Computed values

Formula & Symmetry & System & Theory & Remark & ⁸⁹Y principal hyperfine coupling constant (smallest in magnitude) [MHz] & ⁸⁹Y hyperfine A-tensor eigenvalue of second-largest magnitude [MHz] & Largest-magnitude principal value of the ⁸⁹Y hyperfine tensor [MHz] \\
\hline
cubic Y2O3 & Ia-3 & Cu on Y's site, charge +2, spin 1, on the Y site with 6 O at a mean 2.28 Å, about C1 symmetry, nucleus: Y with 6 O at 2.18 to 2.36 Å, 2.27 Å from the atom with the most spin & HSE06 & hardly checked against measurements for such a metal; a lower, rearranged state exists; the isotropic part lacks core polarization & 3.34 & 6.35 & 6.81 \\